First-principles data

## product complex of the gas-phase ligand exchange Cu(P(CH3)3)(acac) + AlCl3 → Cu(P(CH3)3)Cl + Al(acac)Cl2, singlet; acac: acetylacetonate
ωB97X-D3(BJ) results
r_Al–O (bond formed during the reaction): 1.78 angstrom
Mayer bond order for the aluminum–oxygen bond established in the course of the reaction: 1.64

## gas-phase ligand exchange Al(CH3CH(CH3)O)(CH3)2 + Ga(CH3)3 → Al(CH3)3 + Ga(CH3CH(CH3)O)(CH3)2
ωB97X-D3(BJ) results
reacting Al-O bond length in reactant 1: 1.70 angstrom
Mayer bond order (MBO) of the reactive Al–O bond in the first reactant: 1.14
Hirshfeld charge of Al in the first reactant: 0.61 e
d(Ga–C) of the reacting bond in the second reactant: 1.97 angstrom
Mayer bond index for the Ga-C bond that reacts in the second reactant: 1.03
net atomic charge of Ga in the second reactant from Hirshfeld analysis: 0.52 e

## reactant complex of the gas-phase ligand exchange Cu(dmap)2 + Al(CH3)3 → Cu(dmap)(CH3) + Al(dmap)(CH3)2, doublet; dmap: 1-dimethylamino-2-propoxide
ωB97X-D3(BJ) results
r_Al–O (bond formed during the reaction): 1.87 angstrom
Mayer bond order for the aluminum–oxygen bond established in the course of the reaction: 0.51

## reactant complex of the gas-phase ligand exchange Ni(acac)2 + Al(CH3)2Cl → Ni(acac)Cl + Al(acac)(CH3)2, triplet; acac: acetylacetonate
ωB97X-D3(BJ) results
r_Al–O (bond formed during the reaction): 1.86 angstrom
Mayer bond order for the aluminum–oxygen bond established in the course of the reaction: 0.54